Simulation summary

Task: estimate the rev-vdW-DF2//r2SCAN+rVV10 result for the reaction [C6H5FN]* + HfCl4 → Cl* + [C6H5FN]HfCl3 at a full inhibitor layer of FC6H4NH2 (bound by FC6H4NH2 + OH* → C6H5NF* + H2O; 3.3 per nm²), less one molecule per cell, on amorphous HfO2 with 6.7 OH/nm² (1.19 nm² cell) (remark: not checked against measurements; in the adsorbed product the ligand only bridges to the surface; one patch of a glass that a learned potential made).
Answer: reaction energy to the adsorbed products, relative to the separated reactants -1.38 eV